Computed values

At the SCAN level, cubic WC shows a DOS near E_F (about ±0.2 eV) of 0.499 states/eV per atom.
At the r2SCAN+SOC level, tetragonal Mg2ScSn in P4/mmm ((001)-plane biaxial strain: -1.2%) shows a DOS near E_F (about ±0.2 eV) of 0.344 states/eV per atom, an average v_F of 6.843 10⁵ m/s, a strain energy of 3.000 meV atom⁻¹ and an average in-plane normal stress (+ tensile, − compressive) of -1.900 GPa.